Computed values

amorphous HfO2 with 6.7 OH per nm², reaction [C6H6O3P]* + HfCl4 → Cl* + [C6H6O3P]HfCl3* at a full inhibitor layer of phenylphosphonic acid (bound by PhPO3H2 + OH* → PC6H5O3* + H* + H2O; 3.3 per nm²), 1.19 nm² cell by optB88-vdW//r²SCAN+rVV10 (remark: not checked against measurements; in the adsorbed product the ligand only bridges to the surface; one patch of a glass that a learned potential made) => E(adsorbed products) − E(separated reactants) -1.42 eV
clean ruthenium (0001) surface, reaction Hf(NMe2)4 → Hf(NMe2)3* + NMe2* (Hf(NMe2)4 = tetrakis(dimethylamido)hafnium) at a full inhibitor layer of pentanenitrile (bound by BuCN → C5H8N* + ½ H2; 2.5 per nm²), 1.57 nm² surface unit cell by optB88-vdW//r²SCAN+rVV10 (remark: not checked against measurements; the inhibitors move aside, over an unknown barrier) => E(adsorbed products) − E(separated reactants) 0.25 eV
bare Cu(111), reaction C2H5S* → C2H4 + SH* at a full inhibitor layer of diethyl disulfide (bound by Et2S2 → 2 C2H5S*; 2.7 per nm²), 1.48 nm² cell by optB88-vdW//r²SCAN+rVV10 (remark: r2SCAN+rVV10 missed its lab check on layers' densities and losses) => E_rxn, separated final state 1.21 eV
TiN(111) with NH adsorbed at full coverage in the would-be N positions of the next layer, reaction N-H* + Hf(OtBu)4 → N-Hf(OtBu)3* + tBuOH (Hf(OtBu)4 = tetrakis(tert-butoxo)hafnium), 1.47 nm² surface unit cell by r²SCAN+rVV10 (remark: not checked against measurements) => ΔE_rxn (separated reactants → separated products) -0.70 eV
a-SiO2 (4.1 OH/nm²), reaction [C8H18O3P]* + Ru(tmm)(CO)3 → [C8H18O3P]Ru(tmm)(CO)2* + CO (Ru(tmm)(CO)3 = tricarbonyl(trimethylenemethane)ruthenium) at a full inhibitor layer of octylphosphonic acid (bound by OctPO3H2 + OH* → PC8H18O3* + H2O; 4.1 per nm²), less one molecule per cell,, 1.45 nm² surface unit cell by optB88-vdW//r²SCAN+rVV10 (remark: not checked against measurements; one patch of a glass that a learned potential made; the reference layer relaxed to a lower form; the slab has a lower form) => E(adsorbed products) − E(separated reactants) 1.41 eV
clean tungsten (110) surface, reaction [C6H5N]H* + Hf(OiPr)4 → [C6H5N]Hf(OiPr)3* + iPrOH (Hf(OiPr)4 = tetraisopropoxohafnium) at a full inhibitor layer of aniline (bound by aniline → C6H6N* + ½ H2; 2.7 per nm²), 1.48 nm² surface unit cell by optB88-vdW//r²SCAN+rVV10 (remark: not checked against measurements) => E(adsorbed products) − E(separated reactants) -1.19 eV
amorphous MoO3, OH coverage 4.1 nm⁻² (native MoOx model), reaction O-H* + Hf(MeCp)2Me2 → O-Hf(MeCp)2Me* + CH4 (Hf(MeCp)2Me2 = dimethylbis(methylcyclopentadienyl)hafnium), 1.46 nm² surface unit cell by r²SCAN+rVV10 (remark: not checked against measurements; one patch of a glass that a learned potential made) => ΔE_rxn (separated reactants → separated products) -2.94 eV